DFT results

Q: What does transition-state theory on optB88-vdW//r²SCAN+rVV10 give for the reaction O-H* + Ru(EtCp)2 → O-Ru(EtCp)* + EtCpH (Ru(EtCp)2 = bis(ethylcyclopentadienyl)ruthenium) at a full inhibitor layer of dichlorodimethylsilane (bound by SiMe2Cl2 + H* → SiC2H6Cl* + HCl; 2.8 per nm²), less one molecule per cell, on amorphous SiO2 with 4.1 OH per nm² (1.45 nm² cell, gas at 10 Pa) (remark: not checked against measurements; one patch of a glass that a learned potential made; the slab has a lower form; with estimated vibrations)?
A: The Arrhenius Ea of the reaction from the adsorbed state at 250 °C is 2.42 eV, the log10 of the forward rate constant from the adsorbed state (s⁻¹) at 250 °C is -12.3, the log10 of the back-reaction rate constant in s⁻¹ at 250 °C is 7.0, the kB T² d ln k_des/dT for the gaseous product at 250 °C is 0.79 eV, the lg(k_des/s⁻¹) for gaseous product desorption, T = 250 °C is 10.1 and the lg of the reactive collision probability at the surface at 250 °C is -20.5.